Relaxed structures from a DFT study of Pt(C2H5)F5 adsorbed on Pt(111)

They can include metastable forms and reference structures, such as a clean host or a free molecule. Learned potentials proposed many of the starting structures, and made any amorphous part.

A slab (C2F5H5Pt77), relaxed in rev-vdW-DF2 with the first 38 atoms held:
89
Lattice="12.1874 0 0 -6.0937 10.5546 0 0 0 27.5" pbc="T T F"
Pt 0 0 6
Pt 4.811 0.555 6
Pt 9.622 1.111 6
Pt 2.245 1.667 6
Pt 7.056 2.222 6
Pt -0.321 2.777 6
Pt 4.49 3.333 6
Pt 9.301 3.889 6
Pt 1.924 4.444 6
Pt 6.735 5 6
Pt -0.641 5.555 6
Pt 4.169 6.111 6
Pt -3.207 6.666 6
Pt 1.604 7.222 6
Pt 6.414 7.777 6
Pt -0.962 8.333 6
Pt 3.849 8.888 6
Pt -3.528 9.444 6
Pt 1.283 9.999 6
Pt 3.207 0.37 8.283
Pt 8.018 0.926 8.283
Pt 0.641 1.481 8.283
Pt 5.452 2.037 8.283
Pt 10.263 2.592 8.283
Pt 2.886 3.148 8.283
Pt 7.697 3.703 8.283
Pt 0.321 4.259 8.283
Pt 5.132 4.814 8.283
Pt -2.245 5.37 8.283
Pt 2.566 5.925 8.283
Pt 7.377 6.481 8.283
Pt 0 7.036 8.283
Pt 4.811 7.592 8.283
Pt -2.566 8.147 8.283
Pt 2.245 8.703 8.283
Pt -5.132 9.258 8.283
Pt -0.321 9.814 8.283
Pt 4.49 10.369 8.283
Pt 6.424 0.736 10.529
Pt 8.669 2.404 10.533
Pt 6.101 3.508 10.532
Pt -1.284 4.073 10.529
Pt 3.528 4.624 10.539
Pt 8.339 5.179 10.533
Pt 0.957 5.74 10.531
Pt 5.773 6.283 10.528
Pt -1.605 6.85 10.539
Pt 3.21 7.398 10.533
Pt 0.645 8.517 10.533
Pt 5.46 9.073 10.549
Pt 2.892 10.18 10.539
Pt 1.609 0.185 10.59
Pt 11.238 1.282 10.558
Pt 3.845 1.847 10.556
Pt 1.29 2.954 10.557
Pt -4.164 7.965 10.55
Pt -1.933 9.625 10.558
Pt 4.861 0.561 12.812
Pt 9.599 1.123 12.831
Pt 7.07 2.227 12.835
Pt -0.341 2.812 12.815
Pt 4.529 3.36 12.82
Pt 9.305 3.888 12.836
Pt 1.929 4.488 12.822
Pt 6.749 4.996 12.835
Pt -0.633 5.56 12.836
Pt 4.175 6.116 12.836
Pt -3.193 6.631 12.826
Pt 1.61 7.228 12.834
Pt 6.408 7.739 12.809
Pt -0.927 8.318 12.828
Pt 3.828 8.876 12.824
Pt 1.292 9.998 12.837
Pt 2.268 1.716 12.854
Pt -3.494 9.404 12.859
Pt 6.056 10.547 12.857
F 2.301 1.773 14.888
F -3.525 9.306 15.022
F 6.009 10.464 15.022
Pt 1.557 0.055 16.18
H 6.056 8.737 16.799
H -4.412 8.258 17.1
F 3.119 0.203 17.27
F 0.609 1.321 17.25
C -5.188 9.013 17.295
C -5.347 9.339 18.755
H 6.068 10.097 18.927
H -4.404 9.686 19.196
H 6.541 8.416 19.282

A slab (C2F5H5Pt77), relaxed in rev-vdW-DF2 with the first 38 atoms held:
89
Lattice="12.1874 0 0 -6.0937 10.5546 0 0 0 27.5" pbc="T T F"
Pt 0 0 6
Pt 4.811 0.555 6
Pt 9.622 1.111 6
Pt 2.245 1.667 6
Pt 7.056 2.222 6
Pt -0.321 2.777 6
Pt 4.49 3.333 6
Pt 9.301 3.889 6
Pt 1.924 4.444 6
Pt 6.735 5 6
Pt -0.641 5.555 6
Pt 4.169 6.111 6
Pt -3.207 6.666 6
Pt 1.604 7.222 6
Pt 6.414 7.777 6
Pt -0.962 8.333 6
Pt 3.849 8.888 6
Pt -3.528 9.444 6
Pt 1.283 9.999 6
Pt 3.207 0.37 8.283
Pt 8.018 0.926 8.283
Pt 0.641 1.481 8.283
Pt 5.452 2.037 8.283
Pt 10.263 2.592 8.283
Pt 2.886 3.148 8.283
Pt 7.697 3.703 8.283
Pt 0.321 4.259 8.283
Pt 5.132 4.814 8.283
Pt -2.245 5.37 8.283
Pt 2.566 5.925 8.283
Pt 7.377 6.481 8.283
Pt 0 7.036 8.283
Pt 4.811 7.592 8.283
Pt -2.566 8.147 8.283
Pt 2.245 8.703 8.283
Pt -5.132 9.258 8.283
Pt -0.321 9.814 8.283
Pt 4.49 10.369 8.283
Pt 1.605 0.173 10.53
Pt 6.414 0.738 10.539
Pt 11.229 1.287 10.534
Pt 3.853 1.852 10.55
Pt 8.664 2.406 10.533
Pt -1.277 4.069 10.538
Pt 8.348 5.179 10.528
Pt -1.595 6.848 10.533
Pt -4.163 7.952 10.532
Pt 0.641 8.517 10.529
Pt 5.454 9.067 10.539
Pt -1.925 9.622 10.533
Pt 2.883 10.182 10.532
Pt 1.292 2.962 10.551
Pt 6.086 3.514 10.556
Pt 3.534 4.628 10.587
Pt 0.974 5.727 10.554
Pt 5.768 6.291 10.559
Pt 3.215 7.397 10.559
Pt 0.004 0.002 12.837
Pt 4.826 0.517 12.825
Pt 9.629 1.115 12.835
Pt 2.239 1.624 12.818
Pt 7.092 2.205 12.827
Pt -0.342 2.762 12.824
Pt 9.311 3.885 12.837
Pt 6.786 5.003 12.813
Pt -0.664 5.565 12.829
Pt -3.194 6.668 12.835
Pt 1.584 7.255 12.813
Pt 6.453 7.801 12.823
Pt -0.958 8.329 12.836
Pt 3.854 8.929 12.824
Pt -3.514 9.436 12.836
Pt 1.292 10.002 12.837
Pt 4.528 3.292 12.851
Pt 1.887 4.434 12.85
Pt 4.193 6.158 12.86
F 4.212 6.185 14.9
F 4.493 3.19 15.007
F 1.831 4.413 15.004
H 2.493 1.553 15.584
H 1.01 2.357 16.189
Pt 3.463 4.459 16.184
C 1.969 1.914 16.489
H 1.752 1.022 17.104
C 2.818 2.863 17.295
F 5.012 4.552 17.298
F 2.509 5.664 17.314
H 3.76 2.422 17.647
H 2.279 3.336 18.127

A slab (C2F5H5Pt77), relaxed in rev-vdW-DF2 with the first 38 atoms held:
89
Lattice="12.1874 0 0 -6.0937 10.5546 0 0 0 27.5" pbc="T T F"
Pt 0 0 6
Pt 4.811 0.555 6
Pt 9.622 1.111 6
Pt 2.245 1.667 6
Pt 7.056 2.222 6
Pt -0.321 2.777 6
Pt 4.49 3.333 6
Pt 9.301 3.889 6
Pt 1.924 4.444 6
Pt 6.735 5 6
Pt -0.641 5.555 6
Pt 4.169 6.111 6
Pt -3.207 6.666 6
Pt 1.604 7.222 6
Pt 6.414 7.777 6
Pt -0.962 8.333 6
Pt 3.849 8.888 6
Pt -3.528 9.444 6
Pt 1.283 9.999 6
Pt 3.207 0.37 8.283
Pt 8.018 0.926 8.283
Pt 0.641 1.481 8.283
Pt 5.452 2.037 8.283
Pt 10.263 2.592 8.283
Pt 2.886 3.148 8.283
Pt 7.697 3.703 8.283
Pt 0.321 4.259 8.283
Pt 5.132 4.814 8.283
Pt -2.245 5.37 8.283
Pt 2.566 5.925 8.283
Pt 7.377 6.481 8.283
Pt 0 7.036 8.283
Pt 4.811 7.592 8.283
Pt -2.566 8.147 8.283
Pt 2.245 8.703 8.283
Pt -5.132 9.258 8.283
Pt -0.321 9.814 8.283
Pt 4.49 10.369 8.283
Pt 1.609 0.18 10.538
Pt 11.234 1.291 10.528
Pt 1.289 2.96 10.532
Pt -1.279 4.063 10.533
Pt 3.525 4.629 10.53
Pt 8.339 5.178 10.539
Pt 0.96 5.735 10.532
Pt 5.768 6.293 10.533
Pt -1.604 6.84 10.529
Pt 3.206 7.404 10.538
Pt -4.167 7.953 10.534
Pt 5.457 9.071 10.532
Pt 6.42 0.735 10.588
Pt 3.857 1.842 10.551
Pt 8.652 2.402 10.554
Pt 6.098 3.508 10.552
Pt 0.648 8.522 10.559
Pt -1.916 9.632 10.555
Pt 2.881 10.18 10.558
Pt 9.669 1.118 12.81
Pt 2.217 1.677 12.826
Pt 7.074 2.269 12.849
Pt -0.312 2.78 12.836
Pt 4.469 3.366 12.818
Pt 9.332 3.911 12.826
Pt 1.924 4.44 12.837
Pt 6.74 5.037 12.826
Pt -0.633 5.548 12.835
Pt 4.177 6.113 12.838
Pt -3.206 6.669 12.836
Pt 1.615 7.179 12.824
Pt 6.42 7.779 12.835
Pt -0.973 8.291 12.814
Pt 3.887 8.869 12.822
Pt -3.55 9.428 12.827
Pt -6.085 10.551 12.837
Pt 4.769 0.547 12.851
Pt 1.317 9.956 12.862
F 1.347 9.933 14.902
F 4.701 0.619 15.008
F 7.082 2.325 15.003
H 4.255 3.157 15.59
Pt 6.314 0.885 16.185
H 5.691 4.054 16.176
C 4.836 3.44 16.487
H 4.174 4.071 17.106
F 7.835 1.116 17.314
C 5.252 2.237 17.297
F -0.465 10.049 17.3
H 4.407 1.637 17.66
H 5.937 2.48 18.121

A slab (C2F5H5Pt77), relaxed in rev-vdW-DF2 with the first 38 atoms held:
89
Lattice="12.1874 0 0 -6.0937 10.5546 0 0 0 27.5" pbc="T T F"
Pt 0 0 6
Pt 4.811 0.555 6
Pt 9.622 1.111 6
Pt 2.245 1.667 6
Pt 7.056 2.222 6
Pt -0.321 2.777 6
Pt 4.49 3.333 6
Pt 9.301 3.889 6
Pt 1.924 4.444 6
Pt 6.735 5 6
Pt -0.641 5.555 6
Pt 4.169 6.111 6
Pt -3.207 6.666 6
Pt 1.604 7.222 6
Pt 6.414 7.777 6
Pt -0.962 8.333 6
Pt 3.849 8.888 6
Pt -3.528 9.444 6
Pt 1.283 9.999 6
Pt 3.207 0.37 8.283
Pt 8.018 0.926 8.283
Pt 0.641 1.481 8.283
Pt 5.452 2.037 8.283
Pt 10.263 2.592 8.283
Pt 2.886 3.148 8.283
Pt 7.697 3.703 8.283
Pt 0.321 4.259 8.283
Pt 5.132 4.814 8.283
Pt -2.245 5.37 8.283
Pt 2.566 5.925 8.283
Pt 7.377 6.481 8.283
Pt 0 7.036 8.283
Pt 4.811 7.592 8.283
Pt -2.566 8.147 8.283
Pt 2.245 8.703 8.283
Pt -5.132 9.258 8.283
Pt -0.321 9.814 8.283
Pt 4.49 10.369 8.283
Pt 1.613 0.181 10.529
Pt 3.855 1.849 10.532
Pt 1.287 2.952 10.534
Pt 6.091 3.519 10.528
Pt -1.282 4.067 10.54
Pt 3.526 4.623 10.532
Pt 8.335 5.182 10.533
Pt 0.963 5.729 10.529
Pt 5.773 6.294 10.538
Pt -1.6 6.843 10.534
Pt -4.162 7.961 10.531
Pt -1.917 9.624 10.539
Pt 6.424 0.73 10.551
Pt 11.216 1.29 10.558
Pt 8.665 2.398 10.55
Pt 3.214 7.41 10.556
Pt 0.651 8.521 10.556
Pt 5.449 9.07 10.556
Pt 2.892 10.178 10.59
Pt 0.048 0.008 12.813
Pt 4.786 0.567 12.827
Pt 2.256 1.669 12.836
Pt 7.038 2.254 12.81
Pt -0.288 2.8 12.828
Pt 4.493 3.328 12.836
Pt 9.309 3.925 12.826
Pt 1.935 4.436 12.835
Pt 6.745 5 12.836
Pt -0.638 5.558 12.836
Pt 4.182 6.068 12.822
Pt -3.2 6.668 12.834
Pt 1.595 7.181 12.813
Pt 6.456 7.758 12.82
Pt -0.981 8.318 12.827
Pt -3.517 9.441 12.837
Pt 9.643 1.159 12.856
Pt 3.885 8.846 12.856
Pt 1.243 9.995 12.857
F 3.931 8.798 14.891
F 9.591 1.236 15.021
F 1.175 10.056 15.021
Pt 2.805 10.295 16.181
H 8.156 2.069 16.856
H 6.802 0.88 17.019
C 7.843 1.108 17.291
F 2.16 8.863 17.268
F 4.37 10.5 17.258
C 8.11 1.001 18.768
H 9.157 1.216 19.012
H 7.849 0.009 19.156
H 7.478 1.744 19.286

A slab (C2F5H5Pt77), relaxed in rev-vdW-DF2 with the first 38 atoms held:
89
Lattice="12.1874 0 0 -6.0937 10.5546 0 0 0 27.5" pbc="T T F"
Pt 0 0 6
Pt 4.811 0.555 6
Pt 9.622 1.111 6
Pt 2.245 1.667 6
Pt 7.056 2.222 6
Pt -0.321 2.777 6
Pt 4.49 3.333 6
Pt 9.301 3.889 6
Pt 1.924 4.444 6
Pt 6.735 5 6
Pt -0.641 5.555 6
Pt 4.169 6.111 6
Pt -3.207 6.666 6
Pt 1.604 7.222 6
Pt 6.414 7.777 6
Pt -0.962 8.333 6
Pt 3.849 8.888 6
Pt -3.528 9.444 6
Pt 1.283 9.999 6
Pt 3.207 0.37 8.283
Pt 8.018 0.926 8.283
Pt 0.641 1.481 8.283
Pt 5.452 2.037 8.283
Pt 10.263 2.592 8.283
Pt 2.886 3.148 8.283
Pt 7.697 3.703 8.283
Pt 0.321 4.259 8.283
Pt 5.132 4.814 8.283
Pt -2.245 5.37 8.283
Pt 2.566 5.925 8.283
Pt 7.377 6.481 8.283
Pt 0 7.036 8.283
Pt 4.811 7.592 8.283
Pt -2.566 8.147 8.283
Pt 2.245 8.703 8.283
Pt -5.132 9.258 8.283
Pt -0.321 9.814 8.283
Pt 4.49 10.369 8.283
Pt 1.602 0.183 10.539
Pt 6.416 0.731 10.533
Pt 3.852 1.851 10.532
Pt 8.666 2.405 10.549
Pt 6.099 3.514 10.538
Pt 3.537 4.625 10.528
Pt 5.781 6.293 10.533
Pt 3.213 7.397 10.532
Pt -4.171 7.961 10.529
Pt 0.641 8.512 10.539
Pt 5.451 9.068 10.533
Pt -1.93 9.627 10.532
Pt 2.887 10.172 10.531
Pt 11.229 1.299 10.552
Pt 1.276 2.959 10.554
Pt -1.278 4.073 10.587
Pt 8.35 5.17 10.556
Pt 0.957 5.736 10.558
Pt -1.597 6.841 10.559
Pt 4.815 0.561 12.835
Pt 9.611 1.071 12.818
Pt 2.278 1.65 12.825
Pt 7.032 2.209 12.823
Pt 4.497 3.331 12.837
Pt 9.259 3.883 12.85
Pt 1.972 4.45 12.81
Pt 6.709 5.011 12.83
Pt 4.181 6.114 12.835
Pt -3.23 6.701 12.815
Pt 1.64 7.247 12.822
Pt 6.416 7.775 12.837
Pt -0.959 8.375 12.825
Pt 3.861 8.882 12.837
Pt -3.521 9.447 12.837
Pt 1.284 10.003 12.837
Pt 6.106 10.518 12.827
Pt -0.289 2.737 12.851
Pt -0.621 5.604 12.861
F -0.593 5.627 14.9
F -0.269 2.677 15.004
F 9.209 3.795 15.006
H 9.363 1.22 15.576
H 10.962 0.673 16.175
Pt -1.348 3.903 16.184
C 9.986 1.076 16.479
H 9.48 0.31 17.093
C 10.11 2.341 17.291
F 0.185 4.023 17.315
F -2.334 5.099 17.299
H 9.148 2.732 17.648
H 10.826 2.262 18.12
